KBa2O(AsO4) (#140), (111) face; r2SCAN; γ_surf: 0.6 J m-2